DFT results

crystal; symmetry; system; functional; remark; result
Ag4Sc; I4/m; Pb_Ag defect, 4.17% Pb substitution; HSE06; -; near-Fermi-level density of states (DOS, window half-width ≈ 0.4 eV) 0.245 states/eV per atom
V2W2S5Te3; Pm; neutral S_W defect (3-fold site), cell size N_atoms = 24; EV93; -; near-Fermi-level density of states (DOS, window half-width ≈ 0.4 eV) 0.376 states/eV per atom
Cu2Au3; I4/mmm; Li_Cu defect, 1 out of 10; r²SCAN; -; near-Fermi-level density of states (DOS, window half-width ≈ 0.4 eV) 0.247 states/eV per atom
GaZn2AgO4; Fmm2; -; PBEsol+D3(BJ); -; near-Fermi-level density of states (DOS, window half-width ≈ 0.4 eV) 0.289 states/eV per atom
HfNi2Si2; I4/mmm; -; r2SCAN+rVV10; -; near-Fermi-level density of states (DOS, window half-width ≈ 0.4 eV) 0.523 states/eV per atom
Ga2CuRh4Mn; P4/mmm; -; r²SCAN; not the ground state; "near-Fermi-level density of states (DOS, window half-width ≈ 0.4 eV) 0.717 states/eV per atom; spin polarization near the Fermi level 19.73 %; maximum spin magnetic moment on a single atom 3.906 Bohr magnetons"
Co5Pd3; Amm2; -; PBEsol; -; "near-Fermi-level density of states (DOS, window half-width ≈ 0.4 eV) 0.981 states/eV per atom; spin polarization near the Fermi level -69.47 %; maximum spin magnetic moment on a single atom 1.839 Bohr magnetons; enthalpy of mixing ΔH_mix with respect to pure P63/mmc cobalt and P63/mmc palladium 54.45 meV/atom"
CeU3B3C5; Pmm2; -; HSE06; -; near-Fermi-level density of states (DOS, window half-width ≈ 0.4 eV) 0.503 states/eV per atom
MoGeO4; I41md; neutral Vac_Mo defect, cell size N_atoms = 24; r2SCAN+rVV10; -; "near-Fermi-level density of states (DOS, window half-width ≈ 0.4 eV) 0.060 states/eV per atom; spin polarization near the Fermi level 45.68 %; M_tot per cell 2 Bohr magnetons; maximum spin magnetic moment on a single atom 0.615 Bohr magnetons"
Zn9Cu2Hf3; C2/m; -; HSE06; -; near-Fermi-level density of states (DOS, window half-width ≈ 0.4 eV) 0.359 states/eV per atom
PtPd3Te4Se4; Cm; -; LDA; -; near-Fermi-level density of states (DOS, window half-width ≈ 0.4 eV) 0.430 states/eV per atom
In4Ag3LiBa2; P-4m2; -; SCAN; -; near-Fermi-level density of states (DOS, window half-width ≈ 0.4 eV) 0.620 states/eV per atom